{"compound": "K2 N9 Na1", "space_group": "C2/m, #12", "method": "PBEsol", "remark": "doubtful", "electron effective mass [m_0]": 1.42}
{"compound": "Na2 Sb1 Se4 Tl1", "space_group": "I-42m, #121", "method": "r²SCAN", "remark": "doubtful", "electron effective mass [m_0]": 8.38}
{"compound": "CuNO3", "space_group": "R-3c", "method": "AM05", "electron effective mass [m_0]": 2.28}
{"compound": "Bi1 O1 S2 Sb1", "space_group": "P4/nmm, #129", "method": "TASK", "electron effective mass [m_0]": 0.16}
{"compound": "Mg2SnGeP4", "space_group": "I-4", "method": "LDA", "remark": "doubtful", "electron effective mass [m_0]": 0.48}
{"compound": "Ba1 O5 Sr4", "space_group": "I4/mmm, #139", "method": "PBEsol", "remark": "doubtful", "electron effective mass [m_0]": 0.52}
{"compound": "Mg2Hg4Te3Se3", "space_group": "P1", "method": "HLE17", "electron effective mass [m_0]": 0.09}
{"compound": "Ba3 Ca4 Sn4 Sr1", "space_group": "Pm, #6", "method": "GLLB-SC", "electron effective mass [m_0]": 0.27}